zinc-blende silicon carbide, Znᵢ defect, charge +2; r2SCAN + T-matrix (remark: not checked against measurements; the defect's scattering is probably a little low; a weak resonance can come from the cell's size); resonant phonon-scattering frequency 5.2 THz